Simulation summary

Q: What does r²SCAN give for LaCrTeO₆ (P-31c) (+2.25% [11-20] uniaxial strain, lateral dimensions fixed)?
A: The maximum local spin moment is 2.838 Bohr magnetons, the strain-induced change in total energy is 5.076 meV atom⁻¹ and the uniaxial stress σ (positive in tension) is 5.750 GPa.